First-principles data

| Formula | Space group | Theory | Result |
|---|---|---|---|
| C10H11BrClNO3 | P21 | r²SCAN+rVV10 | computed bandgap 3.85 eV |
| Ni2CoLa8 | C2/m | r2SCAN | B_0 26 GPa |
| InZnNaF4 | P21/m | r2SCAN | average volume per atom 14.8 Å^3/atom |
| BaRuB2O6 | R-3c | r²SCAN shifted to the HSE06 gap | refractive index in the long-wavelength limit 2.13; electronic contribution to the dielectric constant 4.55; n(589 nm) 4.20; Δn (long-wavelength limit) 0.380; birefringence Δn at 589 nm 3.041; direct absorption edge (α = 1 μm⁻¹) 2.10 eV |
| CaRh3P2 | C2/m | r2SCAN | absorption cross section per unit volume of a small sphere in water from 400 to 700 nm 16 μm²/μm³; absorption cross section per unit volume of a small sphere in water from 700 to 1350 nm 4.5 μm²/μm³ |
| KCuFe2Cl8 | P-3 | r²SCAN+U+rVV10 | in-plane (ab) hole effective mass 37 m₀ |
| In4Pd2MgBa | Amm2 | r2SCAN | N_5d(E_F) of Ba in states/(eV·Ba atom) 0.30; N_4d(E_F) of Pd in states/(eV·Pd atom) 0.15; N_5s(E_F) of In in states/(eV·In atom) 0.051; N_5p(E_F) of In in states/(eV·In atom) 0.33 |
| Zr3Sc13 | Amm2 | r2SCAN | heat of formation 0.07 eV atom⁻¹ |
| InPt3Na2 | R-3m | r2SCAN | shortest Pt–In bond length 2.70 Å; shortest Na–Na distance 3.11 Å |
| C13H16N6O | P-1 | r²SCAN+rVV10 | electric field gradient V_zz at O 15.6 ×10²¹ V/m²; oxygen electric field gradient (EFG) asymmetry parameter 0.92; O quadrupolar coupling constant C_Q (absolute value) 9.64 MHz; highest O NQR frequency 2.59 MHz |
| MoZr2Ge2 | P4/mbm | r2SCAN | heat of formation -0.74 eV atom⁻¹ |
| Cu2RbBr3 | Cmcm | r²SCAN+rVV10 | pressure coefficient of the band gap dE_g/dP 64.8 meV/GPa; computed band gap volume deformation potential -1.17 eV; computed derivative of the smallest direct gap with respect to ln V -1.17 eV; inverse volume compressibility 18.1 GPa |